Calculated properties

ordered In0.125Al0.875N in Cm, Pd-for-In substitution, alloy with an ordered atomic arrangement; HSE06; distance from the Pd atom to its nearest neighbour, N (charge -1): 2.11 Å; displacement of the Pd atom from the lattice site (charge -1): 0.07 Å; distance from the Pd atom to its nearest neighbour, N (charge -2): 2.11 Å; displacement of the Pd atom from the lattice site (charge -2): 0.33 Å; distance from the Pd atom to its nearest neighbour, N (charge -3): 2.12 Å; displacement of the Pd atom from the lattice site (charge -3): 0.48 Å
Ta3N5 in Cmcm, interstitial Pd; DD-RSH-CAM; distance from the Pd atom to its nearest neighbour, N (charge +2): 2.09 Å; distance from the Pd atom to its nearest neighbour, N (charge +1): 2.14 Å; distance from the Pd atom to its nearest neighbour, N (charge 0): 2.13 Å